## orthorhombic CsRbMgH4 [Cmcm]
PET-OMat-S (machine-learned potential) results
shear modulus (Hill average): 15.21 GPa
Young's modulus (Hill average): 35.17 GPa
Poisson's ratio (Hill average): 0.156
longitudinal speed of sound in a polycrystal: 3.492 km/s
transverse speed of sound in a polycrystal: 2.229 km/s
elastic Debye temperature: 272.7 K

## cubic Ti6In2O [Fm-3m]
SevenNet-0 (machine-learned potential) results
shear modulus (Hill average): 28.88 GPa
Young's modulus (Hill average): 81.34 GPa
elastic constant C11: 169.6 GPa
elastic constant C12: 136.3 GPa
elastic constant C44: 41.78 GPa
Poisson's ratio (Hill average): 0.408